Calculated properties

According to DFT (r2SCAN), Ba4CrCoAs4 (P-1, no. 2) has a largest site-resolved magnetic moment of 3.34 Bohr magnetons, a μ_0M_s of 0.00 T, an unsigned degree of spin polarisation at EF of 0.0 % and an energetic preference for ferromagnetism over the lowest-lying alternative ordering of -94.9 meV per magnetic atom. According to DFT (r2SCAN), RbKPt3Au2 (R-3m, no. 166) (spin polarization neglected) has a calculated Eg of 0.0 eV. According to r2SCAN+rVV10, KAs2Te (Pnma) has a mean atomic volume of 33 Å³ per atom. At the DFT (PBE) level, ScCrC2 (P63/mmc, no. 194) shows a crystallographic density Dx of 4.86 g/cm³, a cohesive energy of 6.35 eV per atom and a DOS at EF of 0.46 per eV per atom.